{"formula": "C15 LuRh2", "sg": "Fd-3m", "case": "neutral N interstitial, 24-atom cell", "xc": "r2SCAN", "displacement d_max of the most displaced host atom [Å]": 0.392}
{"formula": "Li2PbSnS2Se2", "sg": "#5", "case": "H(i)^{0}, supercell size: 32 atoms", "xc": "r2SCAN", "displacement d_max of the most displaced host atom [Å]": 0.723}
{"formula": "AlB2-type NbB2", "sg": "#191", "case": "H(i)^{0}, supercell size: 24 atoms", "xc": "r2SCAN", "displacement d_max of the most displaced host atom [Å]": 0.055}
{"formula": "LaAu4AgGa2", "sg": "#166", "case": "La(i)^{0}, supercell size: 32 atoms", "xc": "r2SCAN", "displacement d_max of the most displaced host atom [Å]": 1.338}
{"formula": "K2BaThS4", "sg": "P2/m", "case": "neutral Ba interstitial, 32-atom cell", "xc": "r2SCAN", "displacement d_max of the most displaced host atom [Å]": 3.712}
{"formula": "RaWF6", "sg": "#166", "case": "Li(i)^{0}, supercell size: 24 atoms", "xc": "r2SCAN", "displacement d_max of the most displaced host atom [Å]": 0.440}
{"formula": "CsMg2Cd2As3", "sg": "Pmmm", "case": "neutral As interstitial, 32-atom cell", "xc": "r2SCAN", "displacement d_max of the most displaced host atom [Å]": 1.127}
{"formula": "ScZrP2", "sg": "#166", "case": "N(i)^{0}, supercell size: 52 atoms", "xc": "r2SCAN", "displacement d_max of the most displaced host atom [Å]": 0.352}
{"formula": "Ca2GeP2", "sg": "Cmc21", "case": "neutral P interstitial, 30-atom cell", "xc": "r2SCAN", "displacement d_max of the most displaced host atom [Å]": 0.826}
{"formula": "Au2Cu2Sn3Bi", "sg": "#156", "case": "C(i)^{0}, supercell size: 32 atoms", "xc": "r2SCAN", "displacement d_max of the most displaced host atom [Å]": 0.636}
{"formula": "Ti5VAlC3", "sg": "#160", "case": "neutral vanadium self-interstitial, supercell size: 40 atoms", "xc": "PBEsol", "displacement d_max of the most displaced host atom [Å]": 1.671}
{"formula": "Pt6AuIn", "sg": "P4/mmm", "case": "neutral C interstitial, 32-atom cell", "xc": "r2SCAN", "displacement d_max of the most displaced host atom [Å]": 0.116}
{"formula": "SrPbHf2O6", "sg": "#44", "case": "V(O)^{0} (site 1 of 3), supercell size: 30 atoms", "xc": "HSE06", "displacement d_max of the most displaced host atom [Å]": 0.377}
{"formula": "Ba7BiSb2O2", "sg": "#139", "case": "H(i)^{0}, supercell size: 24 atoms", "xc": "r2SCAN", "displacement d_max of the most displaced host atom [Å]": 0.328}
{"formula": "WMoS4", "sg": "#187", "case": "H(i)^{0}, supercell size: 24 atoms", "xc": "r2SCAN+D3(BJ)", "displacement d_max of the most displaced host atom [Å]": 0.069}
{"formula": "Ga6SbAs5", "sg": "#157", "case": "Cu(i)^{0}, supercell size: 36 atoms", "xc": "r2SCAN", "displacement d_max of the most displaced host atom [Å]": 0.152}
{"formula": "La3AgN", "sg": "#63", "case": "N(i)^{0}, supercell size: 30 atoms", "xc": "PBEsol", "displacement d_max of the most displaced host atom [Å]": 0.184}
{"formula": "Hf6NbC4N3", "sg": "#8", "case": "V(Hf)^{0} (site 5 of 6), supercell size: 42 atoms", "xc": "r2SCAN", "remark": "doubtful: the cells may differ in a second way, such as a distortion that only some of them made, so their differences needn't come from the stated change", "displacement d_max of the most displaced host atom [Å]": 0.227}
{"formula": "Pt2BiSb", "sg": "#187", "case": "Pt(i)^{0}, supercell size: 32 atoms", "xc": "r2SCAN", "displacement d_max of the most displaced host atom [Å]": 0.143}
{"formula": "Cs2Pb2STe2", "sg": "C2/m", "case": "neutral Cs vacancy, 28-atom cell", "xc": "r2SCAN", "displacement d_max of the most displaced host atom [Å]": 0.512}
{"formula": "Sn3Ge8C3", "sg": "Cm", "case": "neutral C vacancy (site 1 of 3), 42-atom cell", "xc": "PBEsol", "displacement d_max of the most displaced host atom [Å]": 1.304}
{"formula": "InGa3Te3S", "sg": "P3m1", "case": "neutral Te interstitial, 32-atom cell", "xc": "r2SCAN+D3(BJ)", "displacement d_max of the most displaced host atom [Å]": 1.635}
{"formula": "In6AlSb7", "sg": "Imm2", "case": "neutral Al interstitial, 28-atom cell", "xc": "r2SCAN", "displacement d_max of the most displaced host atom [Å]": 0.134}
{"formula": "LiRuF6", "sg": "#149", "case": "F(i)^{0}, supercell size: 24 atoms", "xc": "r2SCAN", "displacement d_max of the most displaced host atom [Å]": 0.854}